First-principles data

Fm-3m LiH(100) deposited on Fm-3m NiO(100)
functional: r²SCAN+rVV10
W_sep: 2.31 J/m²
shortest interatomic distance across the interface: 1.80 Å
interface dipole Δ: -1.57 eV

Fm-3m Al(110) deposited on P63mc GaN(11-20), fit 2
functional: r²SCAN+rVV10
remark: this method failed a lab check: work of separation
W_sep: 2.01 J/m²